compound & symmetry & system & functional & ionisation energy [eV] & experiment \\
\hline
rocksalt barium selenide & Fm-3m & (110)-oriented surface, 14.1 Å thick & PBE & 3.9 & BaSe (cubic, Fm-3m): ionisation energy 4.7 eV (298 K, photoelectric threshold) \\
GeSiO4 & P-421m & (100)-oriented surface, 4.4 Å thick & r2SCAN & 8.3 & - \\